Calculations on lanthanum yttrium tantalum oxide (LaY₂TaO₇) in Cmcm with RPBE (remark: doubtful: it includes the strain energy of another functional's geometry) yield an E_mix (ref. La₃TaO₇ and Y₃TaO₇, both Cmcm) of -30.55 meV per atom.